{"formula": "Al4Ga3InP6As2", "sg": "Pm", "xc": "DFT-PBEsol", "formation energy [eV per atom]": -0.43}
{"formula": "CuCa2O2Br2", "sg": "I4/mmm", "case": "two-dimensional crystal, 1L", "xc": "r²SCAN+D3(BJ)", "formation energy [eV per atom]": -2.22}
{"formula": "Zr2Ag", "sg": "I4/mmm", "xc": "DFT-r2SCAN", "remark": "doubtful: it includes the strain energy of another functional's geometry", "formation energy [eV per atom]": -0.10}
{"formula": "MoSTe", "sg": "P-3m1", "case": "two-dimensional crystal, 1L", "xc": "vdW-DF-cx", "remark": "doubtful: it includes the strain energy of another functional's geometry", "formation energy [eV per atom]": -0.50}
{"formula": "GaInScN3", "sg": "P3m1", "xc": "DFT-PBEsol", "formation energy [eV per atom]": -0.67}
{"formula": "GaAl3In4P8", "sg": "P3m1", "xc": "MACE-MPA-0 (machine-learned potential)", "formation energy [eV per atom]": -0.38}
{"formula": "Ge2Sb2Te5", "sg": "Cm", "xc": "DFT-PBEsol", "formation energy [eV per atom]": -0.06, "experiment": "Ge2Sb2Te5 (layered tetradymite-like, P-3m1): formation enthalpy -96.16 kJ/mol (298 K, silver-saturated, extrapolated from 455-505 K, EMF of galvanic cells)"}
{"formula": "GaInSSe", "sg": "R3m", "case": "two-dimensional crystal, 1L", "xc": "PBE+D3(BJ)", "formation energy [eV per atom]": -0.50}
{"formula": "ilmenite SnZnO3", "xc": "DFT-PBEsol", "formation energy [eV per atom]": -1.44}
{"formula": "K2PtC2", "sg": "P-3m1", "xc": "PET-MAD-S 1.6 (machine-learned potential)", "formation energy [eV per atom]": -0.22}
{"formula": "WNb2TaO8", "sg": "P-1", "xc": "DFT-PBEsol", "formation energy [eV per atom]": -2.48}
{"formula": "Sb4SSeTe4", "sg": "Pm", "xc": "r²SCAN+D4", "remark": "doubtful: it includes the strain energy of another functional's geometry", "formation energy [eV per atom]": -0.15}
{"formula": "W3MoP4Br4", "case": "two-dimensional crystal", "xc": "DFT-PBE", "formation energy [eV per atom]": -0.07}
{"formula": "α-SnO", "sg": "P4/nmm", "xc": "MACE-MPA-0 (machine-learned potential)", "remark": "doubtful: it includes the strain energy of another functional's geometry", "formation energy [eV per atom]": -1.39, "experiment": "formation enthalpy -68.4 kcal/mol, or -1.48 eV/atom (single crystal, 298 K)"}
{"formula": "VNbCO", "sg": "R3m", "xc": "DFT-r2SCAN", "formation energy [eV per atom]": -1.36}
{"formula": "Janus PtSSe", "sg": "P3m1", "case": "two-dimensional crystal, 1L", "xc": "DFT-PBEsol", "remark": "doubtful: it includes the strain energy of another functional's geometry", "formation energy [eV per atom]": -0.37}
{"formula": "Ga3Al3As5P", "sg": "Cm", "xc": "AM05", "remark": "doubtful: it includes the strain energy of another functional's geometry", "formation energy [eV per atom]": -0.39}
{"formula": "InYGeSiO7", "sg": "P1", "xc": "DFT-PBEsol", "remark": "doubtful: it includes the strain energy of another functional's geometry", "formation energy [eV per atom]": -2.46}
{"formula": "D0a AlCu3", "xc": "DFT-PBE", "formation energy [eV per atom]": -0.19, "experiment": "AlCu3 (phase not stated): formation enthalpy -16.8 kcal/mol (298 K)"}
{"formula": "Ru2BiTiO6", "sg": "R3", "xc": "DFT-PBE", "remark": "doubtful: it includes the strain energy of another functional's geometry", "formation energy [eV per atom]": -1.28}
{"formula": "Al3Ga3AsP5", "sg": "Cm", "xc": "PBE+D3(BJ)", "remark": "doubtful: it includes the strain energy of another functional's geometry", "formation energy [eV per atom]": -0.46}
{"formula": "In2AlAs2Sb", "sg": "P3m1", "xc": "DFT-r2SCAN", "formation energy [eV per atom]": -0.33}
{"formula": "AlGa2InP3Sb", "sg": "Pm", "xc": "MACE-MPA-0+D3(BJ) (machine-learned potential)", "formation energy [eV per atom]": -0.26}
{"formula": "Si5Ge3", "sg": "Cm", "xc": "MACE-MPA-0 (machine-learned potential)", "formation energy [eV per atom]": 0.08}